Simulation summary

* Hf₃Zr₂Si₄ (P4₁2₁2, #92): r2SCAN meta-GGA ρ 8.53 g cm⁻³, formation energy with respect to competing phases -14 meV atom⁻¹, cohesive energy 6.38 eV atom⁻¹, DOS(EF) 0.53 per eV per atom